DFT results

AgAlSiTe<sub>4</sub> (No. 82), +2.4% [001] uniaxial strain, lateral dimensions fixed; PET-OMAD-S (machine-learned potential); strain energy per atom 2.872 meV atom⁻¹; tension-positive uniaxial stress 1.242 GPa
WNi<sub>5</sub>Al<sub>4</sub> (No. 123), (001)-plane biaxial strain: +1.5%; PET-MAD-S 1.6 (machine-learned potential); strain energy per atom 2.800 meV atom⁻¹; average in-plane stress (tensile positive) 2.537 GPa
PuRh<sub>3</sub> (No. 221), under biaxial strain of +3% in the (110) plane, other dimensions fixed; PET-OMat-S (machine-learned potential); strain energy per atom 34.19 meV atom⁻¹; average in-plane stress (tensile positive) 10.87 GPa
Hf<sub>3</sub>Mn<sub>2</sub>Pd (No. 123), under biaxial strain of +2% in the (110) plane, other dimensions fixed; SevenNet-0 (machine-learned potential); strain energy per atom 13.17 meV atom⁻¹; average in-plane stress (tensile positive) 6.184 GPa